When Pa2Ba3O5N2 (space group I4/mmm) is calculated with r2SCAN meta-GGA, the electron density of states mass is 5.3 m_e, the effective density of conduction states at 300 K is 3.1e+20 per cm³, the distance to the next conduction band is 0.00 eV, the hole mass is 4.3 m_e, the hole density of states mass is 3.2 m_e and the effective density of valence states at 300 K is 1.4e+20 per cm³.